Computed values

DFT (PBE) gives ordered Ge2.5Si0.5N4 (I-4, no. 82) (applied [100]–[001] shear of +4.5%) an energy difference ΔE with respect to the unstrained lattice of 10.87 meV per atom and a shear stress of 6.842 GPa.
MACE-MPA-0 (machine-learned potential) predicts that the W-Ag compound W4Ag (Fmmm, no. 69) (+2.4% (001) biaxial strain) has an energy difference ΔE with respect to the unstrained lattice of 22.92 meV per atom and an average in-plane normal stress (+ tensile, − compressive) of 8.965 GPa.
DFT-LDA gives Sb2WO6 (Aea2, no. 41) (-1% (001) biaxial strain) an energy difference ΔE with respect to the unstrained lattice of 1.807 meV per atom and an average in-plane normal stress (+ tensile, − compressive) of -2.256 GPa.
MACE-MPA-0 (machine-learned potential) gives ordered Hf0.5Ti0.5NbO4 (Cmm2, no. 35) (+4.5% (010) biaxial strain, out-of-plane dimension fixed) an energy difference ΔE with respect to the unstrained lattice of 63.05 meV per atom and an average in-plane normal stress (+ tensile, − compressive) of 16.22 GPa.
DFT-LDA predicts that lithium carbide (LiC) (Immm, no. 71) (-2.25% (100) biaxial strain) has an energy difference ΔE with respect to the unstrained lattice of 5.596 meV per atom and an average in-plane normal stress (+ tensile, − compressive) of -3.692 GPa.
GFN1-xTB (tight binding) predicts that cobalt nickel silicide (Co3NiSi4) (R3, no. 146) (+2% (11-20) biaxial strain, out-of-plane dimension fixed) has an energy difference ΔE with respect to the unstrained lattice of 9.379 meV per atom and an average in-plane normal stress (+ tensile, − compressive) of 5.871 GPa.
DFT (PBE) predicts that tantalum lead selenide (TaPbSe2) (P-6m2, no. 187) (uniaxial strain ε = -3% along [11-20]) (remark: doubtful) has an energy difference ΔE with respect to the unstrained lattice of 8.216 meV per atom.
DFT (PBE) gives ordered Cd0.2Zn0.8Te (I-4m2, no. 119) (+1.5% (001) biaxial strain) an energy difference ΔE with respect to the unstrained lattice of 2.131 meV per atom and an average in-plane normal stress (+ tensile, − compressive) of 0.793 GPa.
PET-OMat-S (machine-learned potential) predicts that vanadium cobalt nickel silicide (VCo2NiSi2) (P2_1/m, no. 11) (uniaxial strain ε = +0.5% along [001]) has an energy difference ΔE with respect to the unstrained lattice of 0.193 meV per atom and a uniaxial stress (tension positive) of 1.097 GPa.
PET-MAD-S 1.6 (machine-learned potential) predicts that tantalum titanium silicide (TaTi3Si4) (Pmmm, no. 47) (+4.5% (001) biaxial strain) has an energy difference ΔE with respect to the unstrained lattice of 36.73 meV per atom and an average in-plane normal stress (+ tensile, − compressive) of 8.230 GPa.
DFT-LDA predicts that BiSbSe3 (Pnma, no. 62) (uniaxial strain ε = -1% along [010]) has an energy difference ΔE with respect to the unstrained lattice of 0.576 meV per atom and a uniaxial stress (tension positive) of -0.704 GPa.
SevenNet-l3i5+D3(BJ) (machine-learned potential) predicts that In2SeS (R3m) (+1.12% shear strain between [1-100] and [0001]) has an energy difference ΔE with respect to the unstrained lattice of 0.091 meV per atom and a shear stress of 0.091 GPa.
r2SCAN+rVV10 predicts that SiC (P-6m2) (-2% uniaxial strain along [1-100]) has an energy difference ΔE with respect to the unstrained lattice of 8.667 meV per atom and a uniaxial stress (tension positive) of -9.841 GPa.
DFT (PBEsol) predicts that ordered Sc0.75Al0.25N (I4/mmm, no. 139) (+1% (001) biaxial strain, out-of-plane dimension fixed) has an energy difference ΔE with respect to the unstrained lattice of 3.097 meV per atom and an average in-plane normal stress (+ tensile, − compressive) of 4.849 GPa.
MACE-MPA-0+D3(BJ) (machine-learned potential) gives cadmium chloride (CdCl2) (R-3m, no. 166) (applied [0001]–[1-100] shear of +1.5%) an energy difference ΔE with respect to the unstrained lattice of 0.075 meV per atom and a shear stress of 0.065 GPa.
SevenNet-0 (machine-learned potential) predicts that Si5C3Ge2 (I-4m2, no. 119) (+3% (001) biaxial strain, out-of-plane dimension fixed) (remark: doubtful: it relaxed to a cell whose proportions differ from the given one's by over 8%) has an energy difference ΔE with respect to the unstrained lattice of 19.68 meV per atom and an average in-plane normal stress (+ tensile, − compressive) of 7.092 GPa.